{"formula": "hexagonal La2O3", "sg": "P-3m1", "case": "Zr on La's site, in the growth that favours it most, with chemical potentials relative to the elements of -0.11 eV for Zr and -0.48 eV for La", "xc": "r2SCAN with HSE06 band edges", "remark": "not checked against measurements", "formation energy in the -1 charge state with the Fermi level at the valence band maximum [eV]": 6.23}
{"formula": "SiO2 on Si3N4 (model 2)", "case": "O atom (bonded to 2 Si at 1.67 to 1.68 Å with an angle of 114°; 2.5 Å from the defect's centre; 2.0 Å into the amorphous Si3N4 from the interface) at a Si dangling bond (backed by three N) (charge -1; 2.5 Å into the amorphous Si3N4 from the interface) in a stack", "xc": "HSE06 ΔSCF", "remark": "atoms' shifts narrowly missed their lab check; one small model of the interface", "defect-induced shift in the O 1s binding energy of the same atom [eV]": -1.27}